DFT results

tellurium dioxide [Fdd2] by HSE06 -> calculated Eg 4.40 eV; vs observed: TeO2 (P41212): optical gap = 3.5 eV